formula; system; functional; remark; result
reaction Ir(MeCp)(chd)* → Ir(cyclo[CH2CHCHCHCHCH])(MeCp)* + H* on Ir(111) precovered with 5.0 O per nm²; 1.61 nm² cell, chd: 1,3-cyclohexadiene; optB88-vdW//rev-vdW-DF2; the same calculation in rev-vdW-DF2 missed its lab check on clean surfaces' barriers; "reaction barrier measured from the adsorbed reactant 0.38 eV; transition-state energy relative to that on the clean surface, both referenced to the gas phase -0.36 eV"
reaction Ru(tmm)(CO)* → Ru(CO)* + tmm* on Ru/Si-terminated CsCl-type RuSi(110); tmm: trimethylenemethane; r2SCAN+rVV10//rev-vdW-DF2; "the same calculation in rev-vdW-DF2 missed its lab check; the barrier may be too low, as DFT didn't follow the whole path; DFT didn't follow the whole path"; reaction barrier measured from the adsorbed reactant 1.93 eV
splitting of chemisorbed Al(C2H5)Br into adsorbed Al(C2H5) and a bromine adatom on Al-terminated Al3Ti(110); -; rev-vdW-DF2; "this method missed its lab check; the top lies below the separated reactants or products"; reaction barrier measured from the adsorbed reactant 0.14 eV
splitting of chemisorbed CCN into adsorbed C2 and a nitrogen adatom on Si-terminated TaSi2(10-12); -; optB88-vdW//rev-vdW-DF2; "the same calculation in rev-vdW-DF2 missed its lab check; the surface itself rearranges"; reaction barrier measured from the adsorbed reactant 1.17 eV
SiClOC(CH3)(CHC(CH3)(O))* → acac* + SiCl* on the Si-terminated PtSi(011) surface (b < a < c); acac: acetylacetonate; rev-vdW-DF2; "this method missed its lab check; the barrier may be too low, as DFT didn't follow the whole path"; reaction barrier measured from the adsorbed reactant 1.69 eV
loss of one H atom from adsorbed CH3CH2CH to the surface, forming CH3CH2C* and H*, on Al-terminated CuAl2(001) (θ phase); -; r2SCAN+rVV10//rev-vdW-DF2; "the same calculation in rev-vdW-DF2 missed its lab check; the surface itself rearranges"; reaction barrier measured from the adsorbed reactant 1.57 eV
loss of one H atom from adsorbed CH3CH2NHCH3 to the Ru(0001) surface, leaving CH3CHNHCH3* and H*; -; rev-vdW-DF2; this method missed its lab check; "reaction barrier measured from the adsorbed reactant 0.55 eV; ETS − E(gas-phase reactant) -0.87 eV"
loss of one H atom from adsorbed Rh(C2H5)Cl2 to the Rh(111) surface, leaving Rh(C2H4)Cl2* and H*; -; r2SCAN+rVV10//rev-vdW-DF2; "the same calculation in rev-vdW-DF2 missed its lab check; the slab's lower magnetic state isn't used"; reaction barrier measured from the adsorbed reactant 0.61 eV
the reaction CH3CCH* → CH2CCH* + H* on Si-terminated IrSi(011) (axes b < a < c); -; optB88-vdW//rev-vdW-DF2; the same calculation in rev-vdW-DF2 missed its lab check; "reaction barrier measured from the adsorbed reactant 1.01 eV; ETS − E(gas-phase reactant) -0.97 eV"
SiN* + * → N* + Si* on Al/Ni-terminated NiAl(110), with * a surface site; -; optB88-vdW//rev-vdW-DF2; the same calculation in rev-vdW-DF2 missed its lab check; reaction barrier measured from the adsorbed reactant 1.00 eV
the reaction SiCl2CH3* → SiClCH3* + Cl* on Co(0001); -; rev-vdW-DF2; this method missed its lab check; reaction barrier measured from the adsorbed reactant 0.04 eV
loss of one N atom from adsorbed NBN to the Mo(321) surface, leaving BN* and N*; -; rev-vdW-DF2; this method missed its lab check; reaction barrier measured from the adsorbed reactant 0.92 eV
decomposition of adsorbed Al(CH3CH(CH2)CH3)Br to surface-bound Al(CH3CH(CH2)CH3) and an adsorbed bromine atom on the Al/Sc-terminated (111) surface of Al3Sc; -; r2SCAN+rVV10//rev-vdW-DF2; the same calculation in rev-vdW-DF2 missed its lab check; reaction barrier measured from the adsorbed reactant 0.10 eV
loss of one H atom from adsorbed HN(CH3)2 to the Al/Co-terminated CoAl(110) surface, leaving CH3NHCH2* and H*; -; optB88-vdW//rev-vdW-DF2; the same calculation in rev-vdW-DF2 missed its lab check; "reaction barrier measured from the adsorbed reactant 0.76 eV; ETS − E(gas-phase reactant) -0.34 eV"
cleavage of adsorbed SiHI into adsorbed SiI and one H adatom on the Si-terminated (021) face of TiSi2 in the C49 structure (lattice constants ordered a < c < b); -; rev-vdW-DF2; this method missed its lab check; reaction barrier measured from the adsorbed reactant 0.24 eV
F loss from MoF6* to give MoF5* and F* on the Si-terminated (112) facet of tetragonal-phase MoSi2 already covered by 9.7 F adatoms per nm²; surface cell area 1.24 nm²; optB88-vdW//rev-vdW-DF2; "the same calculation in rev-vdW-DF2 missed its lab check on clean surfaces' barriers; the surface itself rearranges; the layer rearranges into a higher form than its reference, and a lower one may exist; an adsorbed state may be short-lived; the barrier may be too high, as the path starts above the reactants' lowest state; may include a further rebuilding of the surface"; reaction barrier measured from the adsorbed reactant 0.30 eV